First-principles data

As measured, the (110) surface of AlSb (F-43m) has an ionisation energy of 5.22 eV (single crystal, (110) face, 2e+17 carriers per cm³, 300 K, p-type, photoemission threshold). When the B3 aluminum antimonide (110) surface (film 13.2 angstroms in thickness) is calculated with HSE06@PBE, the VBM depth below vacuum is 5.14 eV.